First-principles data

Q: What does r²SCAN+rVV10 give for P2/c NiWO4(010) on P2/c MgWO4(010)?
A: The work of separation is 1.35 J/m², the shortest distance across is 2.21 Å and the interface dipole is 0.504 eV.

Task: estimate the r²SCAN+rVV10 result for P-6m2 NbN(10-10) on Fm-3m MgO(100) (remark: this method failed a lab check: work of separation).
Answer: work of separation 2.20 J/m²

Q: What does r²SCAN+rVV10 give for the tetragonal LaOCl (001)/orthorhombic LaOS (201) interface?
A: The work of separation is 0.606 J/m², the shortest distance across is 2.38 Å and the interface dipole is 0.590 eV.

Q: What does r²SCAN+rVV10 give for HfN (110) with a V (110) overlayer?
A: The work of separation is 4.58 J/m², the work of adhesion (at most twice the metal's surface energy) is 4.58 J/m², the contact angle is 55.5 degrees and the spacing is 1.89 Å.

Task: estimate the r²SCAN+rVV10 result for ThO<sub>2</sub> (111) with a Hf (0001) overlayer (remark: this method failed a lab check: a work of adhesion's change between two substrates).
Answer: work of separation 1.56 J/m², work of adhesion (at most twice the metal's surface energy) 1.56 J/m² and contact angle 106 degrees

Q: What does r²SCAN+rVV10 give for the cubic Ir (100)/tetragonal RuO<sub>2</sub> (110) interface, coincidence cell 3?
A: The work of separation is 2.72 J/m², the shortest distance across is 1.86 Å and the contact potential is 0.223 eV.

Task: estimate the r²SCAN+rVV10 result for the W (111) [Im-3m]/hexagonal WN (0001) interface, coincidence cell 2.
Answer: work of separation 6.51 J/m², shortest distance across 2.52 Å and contact potential -0.969 eV

Task: estimate the r²SCAN+rVV10 result for the cubic Cu (111)/monoclinic HfO<sub>2</sub> (10-1) interface (remark: this method failed a lab check: work of separation).
Answer: work of separation 1.14 J/m²

Task: estimate the r²SCAN+rVV10 result for the tetragonal In (110)/orthorhombic CaH<sub>2</sub> (100) interface (remark: this method failed a lab check: work of separation).
Answer: work of separation 0.510 J/m²

Task: estimate the r²SCAN+rVV10 result for the cubic SrS (100)/orthorhombic FeSe<sub>2</sub> (101) interface.
Answer: work of separation 0.597 J/m², shortest distance across 3.11 Å and interface dipole -0.992 eV

Task: estimate the r²SCAN+rVV10 result for the triclinic Ca<sub>2</sub>V<sub>2</sub>O<sub>7</sub> (100)/rhombohedral Al<sub>2</sub>O<sub>3</sub> (01-12) interface.
Answer: work of separation 1.68 J/m², shortest distance across 1.81 Å and interface dipole -0.235 eV

Q: What does r²SCAN+rVV10 give for the hexagonal ZnO (10-10)/orthorhombic BiVO<sub>4</sub> (010) interface?
A: The work of separation is 0.868 J/m², the shortest distance across is 2.06 Å and the interface dipole is -0.215 eV.